Calculated properties

Calculations on IrPTe (space group Pca21) with DFT-PBEsol yield a lowest optical phonon at the zone centre (negative if imaginary) of 111.2 cm⁻¹, a mean electronic relative permittivity of 18.33, a mean lattice thermal conductivity at 300 K of 33.78 W/(m K), a mean lattice thermal conductivity at 300 K with a single isotope of each element of 37.30 W/(m K) and a long-wavelength refractive index (mean over directions) of 4.281.
With DFT-r2SCAN, we obtain for CaCo2SiSb (space group I4mm) (+1.2% biaxial strain in the (001) plane) a lowest optical phonon at the zone centre (negative if imaginary) of 149.4 cm⁻¹.
Calculations on TiCaF6 (space group Fm-3m) with DFT-PBEsol yield a lowest optical phonon at the zone centre (negative if imaginary) of 21.31 cm⁻¹.
With DFT-HSE06, we obtain for GaK2F5 (space group P4/mmm) a lowest optical phonon at the zone centre (negative if imaginary) of 51.29 cm⁻¹.
With DFT (LDA), we obtain for Au3RbSi (space group R3m) a lowest optical phonon at the zone centre (negative if imaginary) of 34.06 cm⁻¹.
With DFT-HSE06, we obtain for Co2LaB2 (space group I4/mmm) (-1% equibiaxial strain in (001)) a lowest optical phonon at the zone centre (negative if imaginary) of 123.2 cm⁻¹.
With DFT-PBEsol, we obtain for Cu3Hg2S5 (space group R3m) a lowest optical phonon at the zone centre (negative if imaginary) of 22.75 cm⁻¹.
With DFT-r2SCAN, we obtain for TlRb3Cl4 (space group I4/mmm) a lowest optical phonon at the zone centre (negative if imaginary) of 23.57 cm⁻¹, a mean electronic relative permittivity of 2.650, a long-wavelength refractive index (mean over directions) of 1.628 and a birefringence (extraordinary less ordinary index) of -0.021.
With HSE12s, we obtain for Ag4Pd4Ge (space group I4/mmm) a lowest optical phonon at the zone centre (negative if imaginary) of 69.66 cm⁻¹.
With DFT-HSE06, we obtain for PtCaSiGe2 (space group I4mm) (-1.2% equibiaxial strain in (110)) a lowest optical phonon at the zone centre (negative if imaginary) of 104.7 cm⁻¹.
Calculations on AuAg2Zr (space group I4/mmm) with DFT-PBEsol yield a lowest optical phonon at the zone centre (negative if imaginary) of 105.3 cm⁻¹.
With Stillinger-Weber (force field), we obtain for Zn2Hg2SSe3 (space group R3m) a lowest optical phonon at the zone centre (negative if imaginary) of 36.69 cm⁻¹.
With DFT (LDA), we obtain for Al2AsSb (space group R-3m) a lowest optical phonon at the zone centre (negative if imaginary) of 97.16 cm⁻¹.
Calculations on Al2In2PAs3 (space group P3m1) with DFT-HSE06 yield a lowest optical phonon at the zone centre (negative if imaginary) of 43.93 cm⁻¹.
With DFT-PBEsol, we obtain for Hf2Na2O5 (space group C2/m) a lowest optical phonon at the zone centre (negative if imaginary) of 39.41 cm⁻¹, a mean electronic relative permittivity of 3.077 and a long-wavelength refractive index (mean over directions) of 1.754.
With DFT-PBEsol, we obtain for ZrKCs2OH5 (space group I4mm) a lowest optical phonon at the zone centre (negative if imaginary) of -100.9 cm⁻¹, a mean electronic relative permittivity of 3.337, a long-wavelength refractive index (mean over directions) of 1.827 and a birefringence (extraordinary less ordinary index) of 0.003.